Q: What does RPBE//rev-vdW-DF2 give for CH3N(C)CH2 adsorbed on Mo(110) (remark: the same calculation in rev-vdW-DF2 missed its lab check)?
A: The formation energy referenced to gas-phase CH<sub>4</sub>, NH<sub>3</sub> and H<sub>2</sub> is 3.81 eV.

Task: estimate the r²SCAN+rVV10//rev-vdW-DF2 result for Ru(CH<sub>3</sub>NC(CH<sub>3</sub>)NCH<sub>2</sub>)(ads) on Ru(10-11) (remark: the same calculation in rev-vdW-DF2 missed its lab check).
Answer: formation energy referenced to solid Ru and gas-phase CH<sub>4</sub>, NH<sub>3</sub> and H<sub>2</sub> 3.95 eV

Task: estimate the r²SCAN+rVV10//rev-vdW-DF2 result for C2 adsorbate on RuAl(100), Al-terminated (remark: the same calculation in rev-vdW-DF2 missed its lab check).
Answer: ΔE<sub>form</sub> (ref. CH<sub>4</sub>(g) and H<sub>2</sub>(g)) 4.26 eV

Q: What does HISS give for the N dopant at the O site of amorphous In-Zn-O with cation ratio In:Zn = 1:1 (at an O site originally bonded to Zn at 1.96 Å, In at 2.09 Å, In at 2.14 Å, Zn at 2.22 Å, Fermi level at the conduction band minimum, against ½N2 and ½O2) (remark: a learned potential made the glass; not checked against measurements, and a related check on crystals missed; one site in one model)?
A: The E^f (q = -1) is 4.16 eV.

Q: What does hybrid DFT (HSE06) give for F occupying the oxygen site in underdense a-InGaZnO<sub>4</sub> (ρ = 5.24 g cm⁻³) (at an O site originally bonded to Ga at 1.81 Å, Ga at 1.85 Å, Zn at 2.01 Å, Fermi level at the conduction band minimum, against ½F2 and ½O2) (remark: a learned potential made the glass; not checked against measurements; one site in one model; may include the glass's own relaxation)?
A: The E^f (q = +1) is -0.24 eV.

Q: What does hybrid DFT (HSE06) give for interstitial H in amorphous In-Ga-Zn-O with an In:Ga:Zn atomic ratio of 2:1:2 (mean over 4 sites with 2 In around the site, Fermi level at the conduction band minimum, against ½H2) (remark: a learned potential made the glass; not checked against measurements)?
A: The ΔE<sub>f</sub> for q = -1, considering only hydridic H for q = -1 is 1.04 eV.

Q: What does optB88-vdW//rev-vdW-DF2 give for Ti(N(CH3)2)Cp(NH) adsorbed on N/Ti-terminated TiN(100) (remark: the same calculation in rev-vdW-DF2 missed its lab check)?
A: The formation energy referenced to solid Ti and gas-phase CH<sub>4</sub>, NH<sub>3</sub> and H<sub>2</sub> is 3.13 eV.

Q: What does rev-vdW-DF2 give for flake-C13 adsorbed on Ir(211) (flake-C13: three fused rings of six bare carbon atoms, around one that they share) (remark: this method missed its lab check)?
A: The ΔE<sub>form</sub> (ref. CH<sub>4</sub>(g) and H<sub>2</sub>(g)) is 20.28 eV.

Task: estimate the optB88-vdW//rev-vdW-DF2 result for SiClN(CH<sub>3</sub>)<sub>2</sub> adsorbate on TaSi<sub>2</sub>(10-12), Si-terminated (remark: the same calculation in rev-vdW-DF2 missed its lab check).
Answer: formation energy, gas references CH<sub>4</sub>, NH<sub>3</sub>, SiH<sub>4</sub>, HCl and H<sub>2</sub> -0.70 eV

Task: estimate the r²SCAN+rVV10//rev-vdW-DF2 result for H(ads) on Rh(111) predosed with I to 3.0 atoms per nm² (1.01 nm² cell) (remark: the same calculation in rev-vdW-DF2 missed its lab check on clean surfaces; the slab's lower magnetic state isn't used).
Answer: ΔE<sub>f</sub> (vs. H<sub>2</sub>(g)) -0.59 eV and change in E<sub>ads</sub> with respect to the pristine surface (positive = less strongly bound) 0.04 eV

Q: What does optB88-vdW//rev-vdW-DF2 give for atomic carbon adsorbed on Si-terminated NiSi<sub>2</sub>(111) (remark: the same calculation in rev-vdW-DF2 missed its lab check)?
A: The ΔE<sub>form</sub> (ref. CH<sub>4</sub>(g) and H<sub>2</sub>(g)) is 3.05 eV.

Task: estimate the rev-vdW-DF2 result for nitrogen adatom on the (110) face of CoSi<sub>2</sub> with both cobalt and silicon in the terminating layer (remark: this method missed its lab check).
Answer: ΔE<sub>form</sub> (ref. NH<sub>3</sub>(g) and H<sub>2</sub>(g)) 0.49 eV